Simulation summary

PBE+D3(BJ) predicts that W3S5Se (Cm) has a calculated band gap of 0.88 eV.

PBE predicts that the (010) surface of PdNiGe2 (Pmc21) (11.9 Å film) has a density of states within about 0.2 eV of the Fermi level of 0.445 states/eV per atom.

PBEsol gives gallium-I a lattice constant a of 4.498 Å, a lattice constant b of 7.646 Å, a lattice constant c of 4.511 Å, a density of 5.970 g/cm³, a mean distance to the nearest neighbour of 2.495 Å and a shortest distance between two atoms of 2.495 Å. When Ga (Cmce) is measured, a = 4.52 Å (A11, 293 K, on the paper's own axes) and the density is 5.91 g/cm³ (alpha (A11)).

r2SCAN predicts that a neutral Hg-on-Cd antisite (site 2 of 4) in Cd4Hg2S3Se3 (P3m1) (36-atom cell, from the pure elements) has a defect formation energy of 1.10 eV.

B3LYP predicts that Sb₆SeTe₈ (#1) (remark: doubtful: the step to a band edge, which was taken from another method's bands, may not hold here) has a calculated widest gap near the Fermi level of 0.713 eV and a calculated gap between filled and empty levels of 0.713 eV.

r2SCAN predicts that the (112̄0) facet of Pb₂SnS₂Se (#156) (thickness t = 8.5 Å) has an electron affinity of 3.32 eV.

LDA (VWN) gives the (111) facet of L12 Fe₃Pt (thickness t = 8.6 Å) a net moment of 2.16 μB/atom.

revPBE predicts that a thin film exposing the (111) face of indium (approx. thickness 9 Å, W instead of the outermost In) has a density of states within about 0.2 eV of the Fermi level of 1.326 states/eV per atom.

r2SCAN predicts that YInAlGaO₆ (#146) has a bulk modulus of 171 GPa.

HSEsol gives the (110) facet of B1 aluminum nitride (thickness t = 7.2 Å) a calculated band gap of 1.91 eV. In the lab, bulk AlN (phase not stated) shows a band gap of 6.2 eV (extrapolated to 0 K, Varshni fit).

PBEsol predicts that silicon-site antimony (next to 1 Pd, 5 Pt and 2 Si) in Pt₃PdGeSi₃ (#6) (substitution level 1/12) has a density of states within about 0.4 eV of the Fermi level of 0.276 states/eV per atom.

LDA gives the (100) facet of sodium iron arsenide (#129) (thickness t = 9.8 Å) (remark: doubtful: it includes the strain energy of another functional's geometry) a surface energy of 1.25 J/m2.

PBEsol predicts that the (112̄0) facet of Ga₃PAsSb (#156) (thickness t = 6.1 Å) has an ionization energy of 5.00 eV.

PBE+SOC predicts that lithium-site cadmium in LiFeP (#129) (25% Cd-doped) has a density of states within about 0.4 eV of the Fermi level of 0.385 states/eV per atom.

PBEsol predicts that SrYCoO4 (I4mm) has a lattice constant a of 3.698 Å, a lattice constant c of 11.87 Å, a density of 6.129 g/cm³, a mean distance to the nearest neighbour of 2.020 Å and a shortest distance between two atoms of 1.867 Å.

revPBE+D3 gives wurtzite CdS (P63mc) (remark: doubtful: it includes the strain energy of another functional's geometry) an energy of formation of -0.75 eV/atom. In experiments on it, the formation enthalpy is -144 kJ/mol (298 K).